Computed values

Y4ScCu5 (space group P4/mmm), (110) surface, 9.6 Å film by MACE-MPA-0 (machine-learned potential) -> surface energy 0.94 J/m2
monoclinic FeAsO4 (space group P21/c), (001) surface, 11.0 Å film by PBEsol (remark: not the ground state) -> surface energy 0.86 J/m2
Ca3PdAl3Ge2 (space group P-62m), (10-10) surface, 12.0 Å film by r2SCAN -> surface energy 1.09 J/m2
Zr4C2SbS (space group P-6m2), (11-20) surface, 6.8 Å film by PET-OMat-S (machine-learned potential) -> surface energy 1.82 J/m2
CaBiO$_2$I(110) slab (space group Cmcm), d$_{slab}$ = 20.9 Å by r2SCAN -> surface energy 0.64 J/m2
Sc$_5$Co$_4$Sn(110) slab (space group P4/mmm), d$_{slab}$ = 8.7 Å by r2SCAN (remark: doubtful) -> surface energy 1.56 J/m2
V8Cr (space group I4/mmm), (101) surface, 8.4 Å film by PBEsol -> surface energy 2.97 J/m2
FeCoPt(11$\bar{2}$0) slab (space group P$\bar{6}$m2), d$_{slab}$ = 8.2 Å by r2SCAN -> surface energy 2.00 J/m2
Co$_3$Cu(11$\bar{2}$0) slab (space group R$\bar{3}$m), d$_{slab}$ = 4.9 Å by r2SCAN+rVV10 (remark: doubtful: it includes the strain energy of another functional's geometry) -> surface energy 2.70 J/m2
Zr$_5$C$_4$N(001) slab (space group Immm), d$_{slab}$ = 16.4 Å by PBEsol -> surface energy 3.58 J/m2
Ta$_2$MoN$_3$(11$\bar{2}$0) slab (space group P$\bar{6}$m2), d$_{slab}$ = 8.7 Å by r2SCAN -> surface energy 2.66 J/m2
AuCu$_3$In(100) slab (space group Imma), d$_{slab}$ = 8.2 Å by PET-MAD-S 1.6 (machine-learned potential) -> surface energy 1.23 J/m2